## bare W(110) surface, reaction Hf(NMe2)4 → Hf(NMe2)3* + NMe2* (Hf(NMe2)4 = tetrakis(dimethylamido)hafnium) at a full inhibitor layer of butyltrihydroxysilane (bound by Si(nBu)(OH)3 → SiC4H11O3* + ½ H2; 5.4 per nm²), 1.48 nm² cell, gas at 10 Pa
transition-state theory on rev-vdW-DF2//r2SCAN+rVV10 results
remark: not checked against measurements; a surface atom is drawn up, over an unknown barrier; from a constrained structure, not a true saddle; its electronic state is in doubt; the final products' energy is unknown; with estimated vibrations
log10(net TOF / s⁻¹) at 150 °C, without competing reactions: -159.2
log10(net TOF / s⁻¹) at 250 °C, without competing reactions: -130.1
log10(net TOF / s⁻¹) at 350 °C, without competing reactions: -110.3

## hydroxylated monoclinic ZrO2(-111), with 4.5 bridging OH per nm², carrying the product of O-H* + Ru(PhEt)(Et-chd) → O-Ru(PhEt)(Et-chd·H)*, reaction Ru(PhEt)(Et-chd·H)* + H2 → RuH(PhEt)(Et-chd·H)* + H* (with that H on an atom that held the fragment), 1.33 nm² cell
ωB97M-V//r2SCAN+rVV10 results
remark: not checked against measurements; a higher saddle may lie on the way; a lower path may exist; an unconfirmed saddle; the reference surface relaxed to a lower form; the surface rearranged as it relaxed
TS energy relative to separated reactants: 1.08 eV

## non-crystalline HfO$_{2}$ with 6.7 surface OH groups per square nanometer, reaction C6H4N3* + H* → benzotriazole at a full inhibitor layer of benzotriazole (bound by benzotriazole + OH* → C6H4N3* + H2O; 4.2 per nm²), 1.19 nm² cell
transition-state theory on r2SCAN+rVV10 results
remark: this method missed its lab check on layers' densities and losses; one patch of a glass that a learned potential made
E$_{a}$(forward, 250 °C) in the Arrhenius rate law: 0.31 eV
decadic logarithm of the prefactor k$_{0}$ (in s⁻¹) for the forward step at 250 °C: 12.4
log10(k$_{f}$/s⁻¹) at 250 °C: 9.4
log10 k$_{r}$ (reverse reaction, k$_{r}$ in s⁻¹) at 250 °C: 11.6
Arrhenius activation energy of the gaseous product's desorption step, 250 °C: 0.92 eV
log10 of the product desorption prefactor in s⁻¹ (250 °C): 17.4

## clean Ge(100)-p(2×2) with buckled dimers, reaction Si3H8 → SiH2(SiH3)* + SiH3*, 1.28 nm² cell
HSE06-D3(BJ)//r2SCAN+rVV10 results
remark: not checked against measurements
reaction energy from the separated reactants to the adsorbed products: -2.33 eV

## bare Ru(0001) surface, reaction Hf(MeCp)2Me2 → HfC7H10* + C6H7* + CH3* (in which further bonds part too; Hf(MeCp)2Me2 = dimethylbis(methylcyclopentadienyl)hafnium), 1.57 nm² cell
r2SCAN+rVV10 results
remark: this method missed its lab check on barriers; a higher saddle may lie on the way; a lower path may exist; other bonds change too; the adsorbed molecule has a nearly broken bond; the saddle may be that of another motion
E$_{a}$ from the adsorbed state: 0.10 eV

## amorphous Al2O3 with 7.2 OH per nm², reaction [C6H5FN]* + MoCl5 → Cl* + [C6H5FN]MoCl4 at a full inhibitor layer of FC6H4NH2 (bound by FC6H4NH2 + OH* → C6H5NF* + H2O; 3.6 per nm²), less one molecule per cell,, 1.11 nm² cell, gas at 10 Pa
transition-state theory on HSE06-D3(BJ)//r2SCAN+rVV10 results
remark: not checked against measurements; from a constrained structure, not a true saddle; one patch of a glass that a learned potential made; the products lie above the transition state; the slab has a lower form; with estimated vibrations
log10 k$_{fwd}$ (k$_{fwd}$ in s⁻¹, adsorbed reactant) at 400 °C: 5.4

## bare TiN(100) slab, reaction [C3H7O]* + Ru(tmm)(CO)3 → [C3H7O]Ru(tmm)(CO)2* + CO (Ru(tmm)(CO)3 = tricarbonyl(trimethylenemethane)ruthenium) at a full inhibitor layer of isopropanol (bound by iPrOH → C3H7O* + ½ H2; 5.0 per nm²), less one molecule per cell,, 1.78 nm² cell
r2SCAN+rVV10 results
remark: not checked against measurements; from a constrained structure, not a true saddle; other bonds change too
TS energy relative to separated reactants: 2.97 eV

## bare Cu(111), reaction Ru(EtCp)2 → C14H17Ru* + H* (by C-H scission; Ru(EtCp)2 = bis(ethylcyclopentadienyl)ruthenium) at a full inhibitor layer of 1,3-diisopropylimidazol-2-ylidene (bound by IiPr → IiPr*; 1.3 per nm²), 1.48 nm² cell
r2SCAN+rVV10 results
q$_{Bader}$ of the reacting Cu atom at the transition state: 0.20 e
q$_{Bader}$ of the reacting C atom at the transition state: -0.27 e
q$_{Bader}$ of the reacting H atom at the transition state: -0.08 e